First-principles data

At the r2SCAN on HSE06 geometries level, F<sub>O</sub>–H<sub>i</sub> in monoclinic hafnium(IV) oxide (charge -1, spin 1/2, on the O site with 3 Hf at a mean 2.08 Å, about C1 symmetry, nucleus: O with 4 Hf at 2.12 to 2.28 Å, 2.12 Å from the atom with the most spin) (remark: this charge is never the stable one) shows a nuclear quadrupole coupling constant of ¹⁷O of 0.52 MHz and a site spin magnetisation (Voronoi-cell integration) of 0.078 electrons. According to r2SCAN on HSE06 geometries, interstitial Cu in alpha-quartz SiO2 (P3221) (charge +2, spin 1/2, about C1 symmetry, nucleus: O with 2 Si at 1.68 to 1.69 Å and 1 Cu at 1.89 Å, 1.89 Å from the atom with the most spin, mean of 2 alike) has a nuclear quadrupole coupling constant of ¹⁷O of 5.39 MHz and a site spin magnetisation (Voronoi-cell integration) of 0.069 electrons.